First-principles data

At the transition-state theory on r2SCAN+rVV10 (no better than guessing on published processes) level, the initial uptake of pentakis(dimethylamido)tantalum after the inhibitor aniline (100 Pa; a full layer wherever it stays) on bare W(110) versus methylated amorphous SiO2 (a model of SiOCH), with 2.8 Si-CH3 and 1.4 OH per nm² (precursor at 10 Pa) (remark: this method missed its lab check on sticking probabilities; first steps on ideal surfaces, not a film's selectivity; one patch of a glass that a learned potential made; the slab may have a lower form; this approach missed its lab check on selectivity; uptake on SiOCH is rough; uptake on W(110) is rough) shows a log10 of the relative uptake rate on W(110) versus SiOCH at 150 °C of -5.6, a log10 of the relative uptake rate on W(110) versus SiOCH at 250 °C of -6.4 and a log10 of the relative uptake rate on W(110) versus SiOCH at 350 °C of -7.0.